Calculations on Na2AlTaO5 (space group Cc, No. 9) with r²SCAN yield a volume of 12 Å³/atom.
Calculations on Ba2PdTiO5 (space group P4/mmm, No. 123) with r²SCAN+rVV10 yield a volume of 14 Å³/atom.
With r²SCAN+U, we obtain for SrLaMoTcO6 (space group Pc, No. 7) a volume of 13 Å³/atom.
With r²SCAN+rVV10, we obtain for full-Heusler Li2TlBi a volume of 22 Å³/atom.